DFT results

formula & space group & system & functional & remark & surface energy [J/m²] & experimental value \\
\hline
tetragonal SrAuSi$_3$(100) surface & I4mm, No. 107 & 6.7 Å thick & DFT (PBE) & - & 0.73 & - \\
hcp Co & P63/mmc & (0001) surface, 4.0 Å film & MACE-MPA-0 (machine-learned potential) & - & 2.24 & Co (β (HCP), P63/mmc): mean surface energy 2.1 J/m² \\
wurtzite ZnSe & P63mc & (10-10) surface, 6.9 Å film & rev-vdW-DF2 & doubtful: it includes the strain energy of another functional's geometry & 0.42 & ZnSe (F-43m): surface energy 0.6 J/m² ((110) face, fracture energy, fracture experiments) \\
GaAl2PAs2 & Imm2 & (010) surface, 6.0 Å film & LAK & doubtful: it includes the strain energy of another functional's geometry & 0.97 & - \\
orthorhombic NbWMo(010) surface & Fmm2, No. 42 & 4.5 Å thick & r2SCAN meta-GGA & - & 2.89 & - \\
tetragonal Ti$_2$HfCN$_2$(110) surface & I4/mmm, No. 139 & 4.4 Å thick & MACE-MPA-0 (machine-learned potential) & - & 1.71 & - \\
rhombohedral nickel subsulphide(10-11) surface & R32, No. 155 & 12.2 Å thick & r²SCAN+rVV10 & doubtful: it includes the strain energy of another functional's geometry & 1.06 & - \\
NaKCl2 & R-3m & (11-20) surface, 6.4 Å film & PET-OMat-S (machine-learned potential) & - & 0.25 & - \\
orthorhombic titanium(IV) oxide(010) surface & Pnma, No. 62 & 7.4 Å thick & DFT-LDA & - & 0.58 & TiO2 (rutile, P42/mnm): mean surface energy 2.2 J/m² (surface enthalpy) \\
ScAlN2 & R-3m & (11-20) surface, 6.1 Å film & DFT-LDA & doubtful: it includes the strain energy of another functional's geometry & 2.86 & - \\
rhombohedral CdZnS$_2$(11-20) surface & R3m, No. 160 & 5.9 Å thick & DFT (PBEsol) & - & 0.47 & - \\
orthorhombic Fe$_2$CoNi(110) surface & Pmmm, No. 47 & 6.2 Å thick & PET-OMat-S (machine-learned potential) & - & 2.13 & - \\
wurtzite AlP & P63mc & (10-10) surface, 10.0 Å film & optB88-vdW & doubtful: it includes the strain energy of another functional's geometry & 1.00 & - \\
rhombohedral sodium yttrium oxide(11-20) surface & R-3m, No. 166 & 6.8 Å thick & MACE-MPA-0 (machine-learned potential) & - & 1.30 & - \\
trigonal PdAuSn$_2$(10-10) surface & P-3m1, No. 164 & 3.7 Å thick & PET-OMAD-S (machine-learned potential) & - & 0.78 & - \\
monoclinic CsRb(010) surface & P2$_1$/m, No. 11 & 12.6 Å thick & DFT (PBE) & - & 0.16 & - \\
hexagonal LaAgO$_2$(11-20) surface & P6$_3$/mmc, No. 194 & 7.7 Å thick & MACE-MPA-0+D3(BJ) (machine-learned potential) & - & 0.95 & - \\
orthorhombic HfZrN$_2$(100) surface & Pmmn, No. 59 & 9.4 Å thick & DFT (PBE) & doubtful: it includes the strain energy of another functional's geometry & 2.50 & - \\
orthorhombic InGa$_2$PSb$_2$(010) surface & Imm2, No. 44 & 4.3 Å thick & DFT (PBEsol) & - & 0.49 & - \\
hexagonal LaNiZn(10-10) surface & P-62m, No. 189 & 18.5 Å thick & MACE-MPA-0 (machine-learned potential) & - & 1.04 & - \\
wurtzite magnesium selenide(11-20) surface & - & 10.5 Å thick & PET-OMat-S (machine-learned potential) & - & 0.41 & - \\
ZnSnPAs & R3m & (11-20) surface, 8.3 Å film & PET-OMAD-S (machine-learned potential) & - & 0.62 & - \\
cubic aluminium nitride(110) surface & F-43m, No. 216 & 10.8 Å thick & r2SCAN meta-GGA & doubtful: it includes the strain energy of another functional's geometry & 2.54 & - \\
rhombohedral Li$_2$TaNbO$_6$(11-20) surface & R-3, No. 148 & 5.2 Å thick & WC & doubtful: it includes the strain energy of another functional's geometry & 0.98 & - \\